1. iodine transfer from adsorbed SiIN(C(CH<sub>3</sub>)(NCH<sub>3</sub>))(CH<sub>3</sub>) to the Ni/Si-terminated NiSi(111) surface leaving adsorbed SiN(C(CH<sub>3</sub>)(NCH<sub>3</sub>))(CH<sub>3</sub>): rev-vdW-DF2 (remark: the surface itself rearranges) d<sub>TS</sub>(Si-I), breaking bond 2.79 angstrom, absolute value of the transition-state imaginary frequency, frozen slab 29 1/cm, q<sub>Bader</sub>(ads) at the TS -0.42 e, ΔZPE‡ (forward) 0.00 eV
2. elementary step *SiI<sub>3</sub>OCH(CH<sub>2</sub>N(CH<sub>3</sub>)<sub>2</sub>)(CH<sub>3</sub>) → *SiI<sub>2</sub>OCH(CH<sub>2</sub>N(CH<sub>3</sub>)<sub>2</sub>)(CH<sub>3</sub>) + *I over NiSi<sub>2</sub>(111) (Si-terminated): rev-vdW-DF2 d<sub>TS</sub>(Si-I), breaking bond 2.92 angstrom, absolute value of the transition-state imaginary frequency, frozen slab 47 1/cm, q<sub>Bader</sub>(ads) at the TS -0.53 e, ΔZPE‡ (forward) -0.03 eV